Computed values

compound; space group; system; functional; remark; result
orthorhombic Rh2Si(100) slab; Pnma; outer planes as cut: Rh/Rh/Rh/Rh at depths of 0.0/0.7/1.0/1.7 Å, axes: 5.5 × 3.9 × 7.4 Å; optB88-vdW//rev-vdW-DF2; not checked against measurements; surface energy (at mid-range chemical potentials) 2.85 J m⁻²
polar orthorhombic zirconium(IV) oxide; -; Cu substituting for Zr; r2SCAN with HSE06 band edges; this method missed its lab check on levels; "zero-phonon line for electron capture in charge state -1 3.58 eV; d_FC (electron capture, initial charge state -1) 0.83 eV; ⟨ħω⟩ (e⁻ capture, initial q = -1) 64 meV; lower-bound estimate of the Huang–Rhys parameter S for electron trapping in charge state -1 13.0; classical electron capture barrier ΔE_b (initial charge -1) 2.28 eV; emission FWHM at 300 K for electron capture in charge state -1 0.59 eV"
tetragonal (P42/nmc) Hf0.5Zr0.5O2:Zn with Zn at a cation-site fraction of 6.25% and compensating V_O at an O-site fraction of 3.12%; -; stress-free, one quasi-random Hf15Zr15Zn2O62 cell; r2SCAN+rVV10; -; "average AIM (Bader) charge of Zn 1.38 e; average AIM (Bader) charge of Hf 2.73 e; average AIM (Bader) charge of Zr 2.69 e; average AIM (Bader) charge of O -1.36 e"
adsorbed SiF4 on Mo(110); -; -; rev-vdW-DF2; -; longest F-Si bond length in the adsorbate 1.58 Å
neutral Rb atom interacting with a neutral Sn atom in vacuum; -; lowest electronic state found, head-on collision, by centre-of-mass energy; scalar-relativistic MP2; not checked against measurements; "closest-approach distance at 1 eV 2.422 Å; closest-approach distance at 3 eV 2.216 Å; closest-approach distance at 10 eV 1.864 Å; closest-approach distance at 30 eV 1.544 Å; closest-approach distance at 100 eV 1.208 Å; closest-approach distance at 300 eV 0.936 Å"
oxygen vacancy point defect in non-crystalline InGaZnO4; -; mean over sites; r2SCAN; "a learned potential made the glass; not checked against measurements"; minimum activation energy for a single vacancy jump, charge state +2 0.62 eV
(10-10)-plane 180° domain wall of wz-MgS; -; the zigzag inversion boundary IDB*; r2SCAN; not checked against measurements; "domain wall formation energy per unit area 82.7 mJ/m²; domain-wall migration barrier per unit area 190.2 mJ/m²; polarization jump across the domain wall 108.9 μC/cm²"
CoCp(CO)2 adsorbed on bare Co(0001); -; coverage 1.19 per nm², intact; vdW-DF2; the same calculation in r2SCAN+rVV10 missed its lab check; binding energy to the surface (negative if bound) -1.19 eV